Calculated properties

## In2GaAl3N6 (Cm), -1.2% uniaxial strain along [100]
DFT (PBEsol) results
d_max from N to its first coordination shell: 2.164 Å
average lateral strain: 0.332 %

## Nb3Ta2C2N3 (Amm2, orthorhombic), biaxially strained by -1% in the (001) plane
r2SCAN meta-GGA results
d_max from N to its first coordination shell: 2.286 Å
out-of-plane strain normal to (001): 0.604 %

## MoNb3N4 (Pmm2, orthorhombic), +3% [010] uniaxial strain
r2SCAN meta-GGA results
d_max from N to its first coordination shell: 2.257 Å
average lateral strain: -0.583 %

## ZrTi3V2N6 (Pmm2), +0.8% biaxial strain in the (001) plane
DFT (PBEsol) results
d_max from N to its first coordination shell: 2.219 Å
out-of-plane strain normal to (001): -0.547 %

## BN (Fmm2, orthorhombic), biaxially strained by +4.5% in the (010) plane
rev-vdW-DF2 results
d_max from N to its first coordination shell: 1.516 Å
out-of-plane strain normal to (010): 0.169 %

## Ti2ZrHf3N6 (P-1, triclinic), biaxially strained by -1.6% in the (001) plane
r2SCAN meta-GGA results
d_max from N to its first coordination shell: 2.254 Å
out-of-plane strain normal to (001): 1.219 %

## ordered Sc0.75In0.25N (C2/m, monoclinic), biaxially strained by +1.5% in the (001) plane
DFT (PBE) results
d_max from N to its first coordination shell: 2.378 Å
out-of-plane strain normal to (001): -0.960 %

## Ge4N4OS (Cm, monoclinic), biaxially strained by -2% in the (001) plane
DFT-LDA results
d_max from N to its first coordination shell: 1.853 Å
out-of-plane strain normal to (001): 0.467 %

## ordered Ge1.5Si1.5N4 (C2, monoclinic), biaxially strained by -2% in the (010) plane
DFT (PBEsol) results
d_max from N to its first coordination shell: 1.855 Å
out-of-plane strain normal to (010): 2.275 %

## ordered Sc0.8In0.2N (Immm, orthorhombic), biaxially strained by +1.5% in the (100) plane
DFT (PBEsol) results
d_max from N to its first coordination shell: 2.331 Å
out-of-plane strain normal to (100): -0.706 %

## GaB2N3 (Imm2, orthorhombic)
DFT (PBEsol) results
d_max from N to its first coordination shell: 1.633 Å

## GeSi2N4 (Pm), +0.8% uniaxial strain along [100]
DFT (PBEsol) results
d_max from N to its first coordination shell: 1.840 Å

## Mo2WZrN4 (P2/m, monoclinic), biaxially strained by +1% in the (010) plane
DFT (PBEsol) results
d_max from N to its first coordination shell: 2.270 Å
out-of-plane strain normal to (010): -0.754 %

## MnSiN2 (Pna21), -0.5% biaxial strain in the (010) plane
r2SCAN meta-GGA results
d_max from N to its first coordination shell: 1.747 Å
out-of-plane strain normal to (010): 0.435 %

## Al2InN3 (Cmc2_1, orthorhombic), biaxially strained by -1% in the (001) plane
r2SCAN meta-GGA results
d_max from N to its first coordination shell: 1.898 Å
out-of-plane strain normal to (001): 0.595 %

## Na3BN2 (P21/c), +0.8% biaxial strain in the (100) plane
r2SCAN meta-GGA results
d_max from N to its first coordination shell: 1.349 Å

## Y4Sc3InN8 (P2/m), -2% uniaxial strain along [001]
DFT (PBEsol) results
d_max from N to its first coordination shell: 2.425 Å
average lateral strain: 0.431 %

## ordered Hf0.5Zr0.25Ti0.25N (P2/m, monoclinic), biaxially strained by +1% in the (001) plane
DFT (PBE) results
d_max from N to its first coordination shell: 2.284 Å
out-of-plane strain normal to (001): -0.777 %

## InAlSc4N6 (C2/m, monoclinic), +0.5% [010] uniaxial strain
DFT (PBEsol) results
d_max from N to its first coordination shell: 2.392 Å
average lateral strain: -0.104 %

## Al2Sc5N7 (C2/m, monoclinic), biaxially strained by -0.5% in the (001) plane
DFT (PBEsol) results
d_max from N to its first coordination shell: 2.249 Å
out-of-plane strain normal to (001): 0.291 %

## SnGe2N4 (Imma, orthorhombic), biaxially strained by -2% in the (001) plane
DFT (PBEsol) results
d_max from N to its first coordination shell: 2.156 Å
out-of-plane strain normal to (001): 1.692 %

## ordered ZnGe0.5Si0.5N2 (Pc, monoclinic), -1.5% [001] uniaxial strain
DFT (PBE) results
d_max from N to its first coordination shell: 2.072 Å
average lateral strain: 0.409 %

## Nb2CN (Pmm2), +2% biaxial strain in the (100) plane
DFT (PBE) results
d_max from N to its first coordination shell: 2.293 Å
out-of-plane strain normal to (100): -0.586 %

## HfZrN2 (C2/m), -3% uniaxial strain along [001]
DFT (PBE) results
d_max from N to its first coordination shell: 2.305 Å
average lateral strain: 0.682 %